| formula | symmetry | functional | remark | maximum zone-center phonon frequency (no LO-TO splitting) [cm-1] |
|---|---|---|---|---|
| L12 HfIr3 | - | DFT-r2SCAN | without LO-TO splitting | 175 |
| Fe2(SeO3)3 | P63/m | r2SCAN+U | without LO-TO splitting | 914 |
| (NH4)2Cu(PO3F)2·2H2O | C2/m | r2SCAN+rVV10 | has imaginary modes; without LO-TO splitting | 3573 |
| BaCaGeSe4 | P21/m | r2SCAN+rVV10 | has imaginary modes; without LO-TO splitting | 309 |
| Sr4Fe2WMoO12 | P-1 | r2SCAN+U | without LO-TO splitting | 834 |
| NbBr4 | C2/m | r2SCAN+rVV10 | without LO-TO splitting | 287 |
| C5H8F4N2O | C2/c | r2SCAN+rVV10 | without LO-TO splitting | 3105 |
| rubidium silver fluoride Rb2AgF5 | P4/mmm | DFT-r2SCAN | without LO-TO splitting | 561 |
| kermesite (Sb2OS2) | - | r2SCAN+rVV10 | without LO-TO splitting | 629 |
| barium iridium vanadium oxide BaIrV2O8 | P-3 | DFT-r2SCAN | has imaginary modes; without LO-TO splitting | 944 |
| HfTe5 | Cm | r2SCAN+rVV10 | without LO-TO splitting | 183 |
| potassium praseodymium telluride KPrTe4 | P4/nbm | r2SCAN+rVV10 | without LO-TO splitting | 181 |
| Ga2SbP | I-42d | DFT-r2SCAN | without LO-TO splitting | 356 |
| K5AuO2I2 | Pbam | r2SCAN+rVV10 | without LO-TO splitting | 557 |
| CaHf(PO4)2 | C2/m | DFT-r2SCAN | without LO-TO splitting | 1221 |
| orthorhombic Cu2GeSe3 | - | DFT-r2SCAN | without LO-TO splitting | 270 |